{"compound": "γ-triphosphorus pentanitride", "method": "PBE", "theoretical widest band gap in the vicinity of the Fermi level [eV]": 2.499, "theoretical energy gap between occupied and unoccupied states [eV]": 2.499, "expt.": "P3N5 (amorphous): optical gap 5.1 eV (film, approximate value)"}
{"compound": "stannite-type Cu2HgSnSe4", "system": "neutral selenium antisite on the tin site, 32-atom simulation cell", "method": "PBEsol", "average outward movement of the atoms coordinating the defect site [Å]": 0.023, "maximum host-atom displacement [Å]": 0.108}
{"compound": "K4SeS4", "space_group": "P-43m", "method": "PBE", "remark": "doubtful", "reciprocal of the direction-averaged inverse hole effective mass [m₀]": 4.059}
{"compound": "TaSnSe4", "space_group": "P-3m1", "system": "Bi substituting for Ta, 1 in 4", "method": "LDA", "remark": "doubtful: it includes the strain energy of another functional's geometry", "ΔE_sub [eV]": 1.11}
{"compound": "polar orthorhombic zirconia", "system": "(1 0 0) surface plane, 13.3 Å slab", "method": "PBEsol", "E_vac − E_VBM [eV]": 7.25}
{"compound": "Sn4Ge3", "space_group": "C2/m", "system": "(001) surface, 12.3 Å film", "method": "PBE", "electron work function [eV]": 4.16}
{"compound": "HfTi2N3", "space_group": "P-3m1", "system": "Nb substituting for Hf, 1 in 4", "method": "PBE", "unit-cell parameter a [Å]": 3.078, "unit-cell parameter c [Å]": 7.499, "average distance from the dopant site to its 6 nearest neighbors [Å]": 2.233, "atomic volume change ΔΩ/Ω_0 [%]": -0.837}
{"compound": "Ti3TaSi4", "space_group": "Pmmm", "method": "PBEsol", "average volume per atom [Å^3/atom]": 14.6}
{"compound": "ordered Sc0.5Al0.5N", "space_group": "P4/mmm", "method": "PBEsol", "average volume per atom [Å^3/atom]": 9.9}
{"compound": "PdTeSe", "space_group": "C2/m", "system": "(0 1 0) surface plane, 4.0 Å slab", "method": "PBE", "γ_surf [J/m2]": 0.35}
{"compound": "ilmenite NiTiO3", "space_group": "R-3", "system": "(0001) surface, 13.8 Å film", "method": "PBEsol+U", "largest local magnetic moment (spin contribution) [μ_B]": 1.716}
{"compound": "Mg2ZnO3", "space_group": "P-6m2", "method": "LDA", "theoretical widest band gap in the vicinity of the Fermi level [eV]": 1.884, "theoretical energy gap between occupied and unoccupied states [eV]": 1.884}
{"compound": "Au", "space_group": "I4/mmm", "system": "(001) surface, 7.2 Å film", "method": "LDA", "remark": "doubtful", "density of states within about 0.2 eV of the Fermi energy [states/eV per atom]": 0.320}
{"compound": "AlCu", "space_group": "R-3m", "system": "(10-10) surface plane, 4.8 Å slab", "method": "PBEsol", "mean NN distance [Å]": 2.464, "film thickness (nucleus to nucleus) [Å]": 3.969, "shortest interatomic distance [Å]": 2.453}
{"compound": "YMnAs2", "space_group": "P4/nmm", "system": "(1 0 0) surface plane, 7.7 Å slab", "method": "RPBE", "electron work function [eV]": 3.45}
{"compound": "wurtzite aluminum phosphide", "system": "(10-10) surface plane, 6.7 Å slab", "method": "r²SCAN+rVV10", "theoretical minimum direct energy gap [eV]": 2.578, "expt.": "bulk AlP (zincblende, F-43m): smallest direct gap 3.63 eV (at zone centre, extrapolated to 0 K)"}
{"compound": "PdNiGeSi", "space_group": "Pmc2_1", "method": "PET-OMat-S (machine-learned potential)", "lowest ω_opt(Γ) (< 0 if imaginary) [cm-1]": 111.2}
{"compound": "ordered CdSe0.5S0.25Te0.25", "space_group": "Pmm2", "method": "PBE", "remark": "doubtful", "reciprocal of the direction-averaged inverse hole effective mass [m₀]": 0.141}
{"compound": "BiSbTe3", "space_group": "C2/m", "system": "nanosheet, 1L", "method": "r²SCAN+rVV10", "E_vac − E_VBM [eV]": 5.30}
{"compound": "ordered Hf0.5Ti0.5Si2", "space_group": "Amm2", "method": "PBE", "ΔH_f [eV/atom]": -0.55}
{"compound": "CdI2", "system": "Al substituting for Cd in a sheet, under +2.25% of biaxial strain in its plane, 8.33% Al", "method": "PBEsol", "theoretical widest band gap in the vicinity of the Fermi level [eV]": 2.309, "theoretical energy gap between occupied and unoccupied states [eV]": 0.000}
{"compound": "ordered CsK0.5Rb0.5S3", "space_group": "Cm", "system": "(0 1 0) surface plane, 7.6 Å slab", "method": "HSE06@PBE", "theoretical E_g [eV]": 2.75}
{"compound": "C54-titanium disilicide", "system": "(0 0 1) surface plane, 8.5 Å slab", "method": "r²SCAN", "electron work function [eV]": 3.63, "expt.": "TiSi2 (Fddd): work function 4 eV (approximate mid-value of reported values)"}
{"compound": "BaSrZrRuO6", "space_group": "Cm", "method": "MACE-MPA-0 (machine-learned potential)", "bulk modulus B [GPa]": 125}